Calculated properties

[LDA] ZrSnS3Se (space group P3m1): computed E_gap = 0.3 eV